Simulation summary

Within ωB97M-V/SMD//B3LYP-D4 with 12 explicit outer waters, the aqueous equilibrium [Ni(C10H12N2O8)(H2O)]²⁻ ⇌ [Ni(C10H12N2O8)(OH)]³⁻ + H⁺ (ligand, in any protonation state: ethylenediaminetetraacetate) (remark: this method missed its lab check; the method's mean absolute error on like measurements is 1.6 log units; a species may have a lower form) is found to have an acid dissociation exponent at 25 °C of 12.9 and a standard free energy of reaction (ΔG°_r, 25 °C) of 73.5 kJ/mol.